When the band of the Si-O stretch of OH bonded to Hf and Si (one mode per cell) at the reacting site before the step O-H* + O-HfBr3* → (O)2HfBr2* + HBr (earlier: HfBr4 binds at O-H and loses Br as HBr) on amorphous SiO2 surface carrying 4.1 × 10¹⁴ OH/cm² (1.5 nm² per periodic cell) is calculated with DFT (PBEsol) (remark: not checked against measurements; one small patch, and a learned potential made the glass; rough, from few k-points), the integrated IR absorption intensity per cell, summed over both in-plane polarisations is 150 km/mol.